Calculated properties

Cs2Cu3CrF12 (space group R-3m) / r2SCAN+U / Cs 5p orbital occupancy per atom: 6.0 / DOS-weighted average of E − E_VBM over occupied Cs 5p states: -5.66 eV / Cu 3d orbital occupancy per atom: 9.1 / DOS-weighted average of E − E_VBM over occupied Cu 3d states: -2.59 eV / Cr 3d orbital occupancy per atom: 3.7 / DOS-weighted average of E − E_VBM over occupied Cr 3d states: -3.25 eV
Rb2AgVS4 (space group Fddd) / r2SCAN+rVV10 / Rb 4p orbital occupancy per atom: 6.0 / DOS-weighted average of E − E_VBM over occupied Rb 4p states: -10.36 eV / Ag 4d orbital occupancy per atom: 9.7 / DOS-weighted average of E − E_VBM over occupied Ag 4d states: -3.70 eV / V 3d orbital occupancy per atom: 3.8 / DOS-weighted average of E − E_VBM over occupied V 3d states: -2.58 eV
C26H39Cl2N2O4Sc (space group C2, no. 5) / r2SCAN+rVV10 / C 2p orbital occupancy per atom: 2.9 / DOS-weighted average of E − E_VBM over occupied C 2p states: -4.77 eV / O 2p orbital occupancy per atom: 4.3 / DOS-weighted average of E − E_VBM over occupied O 2p states: -4.63 eV / Cl 3p orbital occupancy per atom: 5.6 / DOS-weighted average of E − E_VBM over occupied Cl 3p states: -1.40 eV
fergusonite YNbO4 (space group C2/c) / r2SCAN meta-GGA / Y 4d orbital occupancy per atom: 1.1 / DOS-weighted average of E − E_VBM over occupied Y 4d states: -2.85 eV / Nb 4d orbital occupancy per atom: 2.6 / DOS-weighted average of E − E_VBM over occupied Nb 4d states: -3.42 eV / O 2p orbital occupancy per atom: 4.9 / DOS-weighted average of E − E_VBM over occupied O 2p states: -2.11 eV
RbKSnSe2S (space group P-1, no. 2) / r2SCAN+rVV10 / Sn 5p orbital occupancy per atom: 2.1 / Se 4p orbital occupancy per atom: 4.8 / DOS-weighted average of E − E_VBM over occupied Se 4p states: -1.38 eV / S 3p orbital occupancy per atom: 5.0 / DOS-weighted average of E − E_VBM over occupied S 3p states: -1.22 eV
Ag3SbF12 (space group P-1) / r2SCAN meta-GGA / Ag 4d orbital occupancy per atom: 9.2 / DOS-weighted average of E − E_VBM over occupied Ag 4d states: -2.83 eV / Sb 5s orbital occupancy per atom: 0.6 / DOS-weighted average of E − E_VBM over occupied Sb 5s states: -9.34 eV / Sb 5p orbital occupancy per atom: 0.8 / DOS-weighted average of E − E_VBM over occupied Sb 5p states: -6.16 eV
Ca3Ag2Zn (space group Cmmm, no. 65) / r2SCAN meta-GGA / Ag 4d orbital occupancy per atom: 9.9 / EF-referenced center of mass of the occupied Ag 4d partial DOS: -4.97 eV / Zn 3d orbital occupancy per atom: 10 / EF-referenced center of mass of the occupied Zn 3d partial DOS: -7.22 eV
layered LiCrO2 (space group R-3m) / r2SCAN+U / Cr 3d orbital occupancy per atom: 4.1 / DOS-weighted average of E − E_VBM over occupied Cr 3d states: -2.36 eV / O 2p orbital occupancy per atom: 5.1 / DOS-weighted average of E − E_VBM over occupied O 2p states: -3.64 eV
ZnAu2F8 (space group P2_1/c, no. 14) / r2SCAN meta-GGA / Zn 3d orbital occupancy per atom: 9.9 / DOS-weighted average of E − E_VBM over occupied Zn 3d states: -3.55 eV / Au 5d orbital occupancy per atom: 8.6 / DOS-weighted average of E − E_VBM over occupied Au 5d states: -2.67 eV / F 2p orbital occupancy per atom: 5.6 / DOS-weighted average of E − E_VBM over occupied F 2p states: -3.06 eV
YRhPt (space group Imma, no. 74) / r2SCAN meta-GGA / Y 4d orbital occupancy per atom: 2.1 / EF-referenced center of mass of the occupied Y 4d partial DOS: -2.91 eV / Rh 4d orbital occupancy per atom: 8.3 / EF-referenced center of mass of the occupied Rh 4d partial DOS: -2.58 eV / Pt 5d orbital occupancy per atom: 8.9 / EF-referenced center of mass of the occupied Pt 5d partial DOS: -3.86 eV
Ba2MnScS5 (space group Cmc21) / r2SCAN+rVV10 / Ba 5p orbital occupancy per atom: 6.0 / DOS-weighted average of E − E_VBM over occupied Ba 5p states: -12.00 eV / Mn 3d orbital occupancy per atom: 5.4 / DOS-weighted average of E − E_VBM over occupied Mn 3d states: -2.75 eV / Sc 3d orbital occupancy per atom: 1.6 / S 3p orbital occupancy per atom: 5.1
Ta4FeP (space group P4/mcc, no. 124) / r2SCAN meta-GGA / Ta 5d orbital occupancy per atom: 4.1 / EF-referenced center of mass of the occupied Ta 5d partial DOS: -2.39 eV / Fe 3d orbital occupancy per atom: 6.8 / EF-referenced center of mass of the occupied Fe 3d partial DOS: -2.44 eV / P 3p orbital occupancy per atom: 3.5 / EF-referenced center of mass of the occupied P 3p partial DOS: -5.59 eV
ordered ScMg1.5Zn1.5 (space group Pm, no. 6) / r2SCAN meta-GGA / Sc 3d orbital occupancy per atom: 2.3 / EF-referenced center of mass of the occupied Sc 3d partial DOS: -1.35 eV / Zn 3d orbital occupancy per atom: 10 / EF-referenced center of mass of the occupied Zn 3d partial DOS: -7.27 eV
C20H6F10N2 (space group P-1, no. 2) / r2SCAN+rVV10 / C 2p orbital occupancy per atom: 2.4 / DOS-weighted average of E − E_VBM over occupied C 2p states: -5.73 eV / H 1s orbital occupancy per atom: 0.7 / DOS-weighted average of E − E_VBM over occupied H 1s states: -6.09 eV / N 2p orbital occupancy per atom: 3.5 / DOS-weighted average of E − E_VBM over occupied N 2p states: -3.58 eV
Pt2Sb (space group Cmc2_1, no. 36) / r2SCAN meta-GGA / Pt 5d orbital occupancy per atom: 9.0 / EF-referenced center of mass of the occupied Pt 5d partial DOS: -3.41 eV / Sb 5s orbital occupancy per atom: 1.7 / EF-referenced center of mass of the occupied Sb 5s partial DOS: -9.85 eV / Sb 5p orbital occupancy per atom: 3.1 / EF-referenced center of mass of the occupied Sb 5p partial DOS: -4.50 eV
KNaSnS3 (space group Cmcm) / r2SCAN+rVV10 / K 3p orbital occupancy per atom: 6.0 / DOS-weighted average of E − E_VBM over occupied K 3p states: -13.25 eV / Sn 5s orbital occupancy per atom: 1.2 / DOS-weighted average of E − E_VBM over occupied Sn 5s states: -8.25 eV / Sn 5p orbital occupancy per atom: 2.1 / S 3p orbital occupancy per atom: 4.9